Relaxed structures from a DFT study of MoBr4 adsorbed on Mo(110) precovered with 5.3 Br per nm²

They can include metastable forms and reference structures, such as a clean host or a free molecule. Learned potentials proposed many of the starting structures, and made any amorphous part.

A slab (Br10Mo65), relaxed in rev-vdW-DF2 with the first 32 atoms held:
75
Lattice="10.9074 0 0 -3.6358 10.2836 0 0 0 25" pbc="T T F"
Mo 0 0 6
Mo 2.727 0 6
Mo 5.454 0 6
Mo 8.181 0 6
Mo -0.909 2.571 6
Mo 1.818 2.571 6
Mo 4.545 2.571 6
Mo 7.272 2.571 6
Mo -1.818 5.142 6
Mo 0.909 5.142 6
Mo 3.636 5.142 6
Mo 6.363 5.142 6
Mo -2.727 7.713 6
Mo 0 7.713 6
Mo 2.727 7.713 6
Mo 5.454 7.713 6
Mo 0.909 1.285 8.226
Mo 3.636 1.285 8.226
Mo 6.363 1.285 8.226
Mo 9.089 1.285 8.226
Mo 0 3.856 8.226
Mo 2.727 3.856 8.226
Mo 5.454 3.856 8.226
Mo 8.181 3.856 8.226
Mo -0.909 6.427 8.226
Mo 1.818 6.427 8.226
Mo 4.545 6.427 8.226
Mo 7.272 6.427 8.226
Mo -1.818 8.998 8.226
Mo 0.909 8.998 8.226
Mo 3.636 8.998 8.226
Mo 6.363 8.998 8.226
Mo 4.546 2.59 10.426
Mo 10 2.559 10.448
Mo 0.921 5.144 10.448
Mo 5.444 7.72 10.432
Mo -0.926 10.277 10.426
Mo -0.002 0.011 10.484
Mo 1.857 2.544 10.489
Mo 7.279 2.57 10.45
Mo -1.796 5.127 10.454
Mo 3.625 5.141 10.484
Mo 6.363 5.158 10.46
Mo 0.003 7.707 10.45
Mo 2.75 7.698 10.489
Mo 8.165 7.707 10.459
Mo 1.822 10.28 10.474
Mo 4.567 10.266 10.489
Mo 6.318 1.321 12.536
Mo 0.859 9.029 12.538
Mo 0.026 3.838 12.558
Mo 5.475 3.852 12.586
Mo 7.243 6.447 12.552
Mo -1.807 8.979 12.582
Mo 0.894 1.272 12.675
Mo 3.678 1.255 12.687
Mo 9.119 1.268 12.672
Mo 8.192 3.85 12.681
Mo 2.733 3.873 12.674
Mo -0.898 6.418 12.681
Mo 1.843 6.407 12.67
Mo 4.592 6.426 12.746
Mo 3.722 8.936 12.683
Mo 6.379 8.956 12.747
Br 2.357 0.171 14.713
Br 7.454 0.592 14.707
Br 4.251 2.862 14.713
Mo -1.083 4.613 14.677
Br 1.925 8.198 14.709
Br -0.424 2.099 14.961
Br 1.507 4.837 14.952
Br 4.687 6.201 15.222
Br 6.626 8.933 15.222
Br 7.42 4.116 15.277
Br -1.41 7.047 15.276
